Simulation summary

Lu3LaN2Se2F2 [Cm]
functional: r2SCAN
mean distance from La to its 3 nearest neighbours: 2.398 Å
mean distance from Lu to its 3 nearest neighbours: 2.267 Å